{"formula": "theta-Al2O3", "sg": "C2/m", "case": "fluorine incorporated on the oxygen sublattice (F_O), charge 0, spin 1/2, on the O site with 3 Al at a mean 1.79 Å, about Cs symmetry, nucleus: Al with 6 O at 1.87 to 2.00 Å, 3.35 Å from the atom with the most spin, mean of 2 alike", "xc": "r²SCAN on HSE06 geometries", "remark": "this charge is never the stable one; the isotropic part lacks core polarization", "a_iso(²⁷Al) [MHz]": 19.9, "²⁷Al anisotropic hyperfine constant b (A∥ = a + 2b) [MHz]": 1.08}